DFT results

r²SCAN predicts that Y$_5$TiAs$_6$ [C2/m] has a bulk resistivity times mean free path along the axis where the product is largest of 39.1 ×10⁻¹⁶ Ω m².
r²SCAN predicts that Y2CoCuC [P4/mmm] has a bulk resistivity times mean free path along the axis where the product is largest of 22.4 ×10⁻¹⁶ Ω m².
r²SCAN predicts that ThNi2Al3 [P6/mmm] has a bulk resistivity times mean free path along the axis where the product is largest of 17.9 ×10⁻¹⁶ Ω m².
r²SCAN gives Ca3UZr2N6 [C2/m] a bulk resistivity times mean free path along the axis where the product is largest of 37.8 ×10⁻¹⁶ Ω m² and a transport spin polarization of -5 %.
r²SCAN predicts that Sr$_5$Ga$_2$ [Ibam] has a bulk resistivity times mean free path along the axis where the product is largest of 684 ×10⁻¹⁶ Ω m².
r²SCAN gives Pd6AgAu5 [Cmmm] a bulk resistivity times mean free path along the axis where the product is largest of 11.8 ×10⁻¹⁶ Ω m².
r²SCAN predicts that Ti$_4$Rh$_4$Pt$_5$ [I4/m] has a bulk resistivity times mean free path along the axis where the product is largest of 20.9 ×10⁻¹⁶ Ω m².
r2SCAN+rVV10 predicts that CaIn2Bi2 [Cmcm] has a bulk resistivity times mean free path along the axis where the product is largest of 41.9 ×10⁻¹⁶ Ω m².
r2SCAN+U+rVV10 predicts that RbTi$_2$Cl$_8$ [P$\bar{1}$] has a bulk resistivity times mean free path along the axis where the product is largest of 408 ×10⁻¹⁶ Ω m² and a transport spin polarization of 100 %.
r²SCAN predicts that ScRu$_2$GaC [Cmcm] has a bulk resistivity times mean free path along the axis where the product is largest of 16.9 ×10⁻¹⁶ Ω m².
r²SCAN predicts that ScFeRu$_2$C [P4/mmm] has a bulk resistivity times mean free path along the axis where the product is largest of 31.8 ×10⁻¹⁶ Ω m².
r²SCAN gives Co$_2$AuGe$_4$ [R$\bar{3}$m] a bulk resistivity times mean free path along the axis where the product is largest of 32.1 ×10⁻¹⁶ Ω m².
r²SCAN predicts that Mg$_2$AgGa$_7$ [P$\bar{4}$m2] has a bulk resistivity times mean free path along the axis where the product is largest of 32.5 ×10⁻¹⁶ Ω m².
r²SCAN predicts that CaCu$_4$Ga [P$\bar{6}$m2] has a bulk resistivity times mean free path along the axis where the product is largest of 13.5 ×10⁻¹⁶ Ω m².
r²SCAN gives Zn$_2$GaAl [P4/mmm] a bulk resistivity times mean free path along the axis where the product is largest of 6.61 ×10⁻¹⁶ Ω m².
r²SCAN predicts that La$_2$AuGe$_3$ [Imm2] has a bulk resistivity times mean free path along the axis where the product is largest of 31.7 ×10⁻¹⁶ Ω m².